Calculations on tetragonal Mg3Pt12Sn (space group No. 123) with r2SCAN meta-GGA yield a Pt 5d orbital occupancy per atom of 9.1, a DOS-weighted average of E − E_F over occupied Pt 5d states of -3.31 eV, a Sn 5s orbital occupancy per atom of 1.5, a DOS-weighted average of E − E_F over occupied Sn 5s states of -7.78 eV, a Sn 5p orbital occupancy per atom of 2.5 and a DOS-weighted average of E − E_F over occupied Sn 5p states of -5.22 eV.